Computed values

crystal & case & method & remark & log10 of the uptake rate on bare SiGe over that on SiO2 (400 °C) \\
\hline
bare Si0.5Ge0.5(100), with buckled dimers (p(2×2)) versus amorphous SiO2 with 4.1 OH per nm² & initial uptake of Si3H8 with no inhibitor, precursor partial pressure 10 Pa & transition-state theory on rev-vdW-DF2//r2SCAN+rVV10 (no better than guessing on published processes) & this method missed its lab check on sticking probabilities; first steps on ideal surfaces, not a film's selectivity; one patch of a glass that a learned potential made; the slab has a lower form; this approach missed its lab check on selectivity & 8.8 \\